The etch step (*O)3Si(OH) + HBr(g) → (*O)3SiBr + H2O(g) (HBr replacing OH) on hydroxylated α-cristobalite SiO2(101) surface with a single-silanol density of 4.9 OH/nm² (1.63 nm² cell) was studied in ωB97M-V//r2SCAN+rVV10 (remark: r2SCAN+rVV10 missed its lab check on barriers), where its activation barrier (from the adsorbed state) equals 0.95 eV, its transition-state energy (relative to the separated reactants) equals 0.68 eV and its reverse barrier (from the adsorbed products) equals 0.90 eV.
Within rev-vdW-DF2//r2SCAN+rVV10, the reaction AsH3(g) → AsH2* + H* (dissociative adsorption) at two neighbouring top atoms (bare Si and bare Si) on otherwise H-passivated Si(111) surface (1.15 nm² cell) (remark: r2SCAN+rVV10 missed its lab check on barriers; a barrierless path may exist) is found to have an activation barrier (from the adsorbed state) of 0.01 eV, a transition-state energy (relative to the separated reactants) of -0.83 eV and a reverse barrier of 1.92 eV.